First-principles data

When a 2D sheet of SnSSe [No. 11] (2L) is calculated with HSE06@PBE, the ionisation energy is 6.57 eV.
We ran HSE06@PBE on P substituting for As in Al2AsSb [P3m1] (1 in 9) and found that its calculated largest energy gap near the Fermi level is 1.052 eV and its calculated HOMO-LUMO energy gap ΔE_HL is 1.052 eV.
When In2GaAlAs4 [R3m] is calculated with optB88-vdW, the calculated HOMO-LUMO energy gap ΔE_HL is 0.062 eV.
When a neutral F vacancy in fluorite SrF2 [Fm-3m] (24-atom cell) is calculated with RPBE, the total spin moment m_s of the cell is 1 μB and the largest atomic spin magnetic moment is 0.205 μB.
When Bi on the Sb site (site 1 of 2) in hexagonal GeSb₄Te₇ [No. 164] (1/16 substitution) is calculated with r2SCAN+rVV10, the energy of substitution is -0.30 eV.
We ran PBE+D3(BJ) on ordered InSe₀.₇₅S₀.₂₅ [No. 8] and found that its hole conductivity effective mass (directional harmonic mean) is 0.138 m_e.
When the (100) surface of O'3-NaNiO₂ [No. 12] (5.0 Å thin film) is calculated with DFT-r2SCAN, the electron affinity is 6.08 eV.
We ran SevenNet-0 (machine-learned potential) on the (110) surface of griceite (LiF) (21.3 Å thin film) and found that its specific surface energy is 0.67 J/m^2. Experimentally, LiF (Fm-3m) has a surface energy of 0.34 J/m² (experimental).